rev-vdW-DF2 gives the reaction HCl* → Cl* + H* on Al/Co-terminated CoAl(110) precovered with 7.7 Cl per nm² (0.91 nm² cell) (remark: this method missed its lab check on clean surfaces' barriers; any barrier to entering the layer is left out; the saddle is mainly another motion than the bond's breaking) a transition-state level on the energy profile, with the gas-phase reactant as zero of 0.10 eV.
rev-vdW-DF2 gives CO* → C* + O* on Cl-precovered Mo(110) (8.9 Cl atoms/nm²) (slab cell with a surface area of 1.12 nm²) (remark: this method missed its lab check on clean surfaces' barriers; the barrier may be too high, as the path starts above the reactants' lowest state; any barrier to entering the layer is left out) a transition-state level on the energy profile, with the gas-phase reactant as zero of 0.25 eV.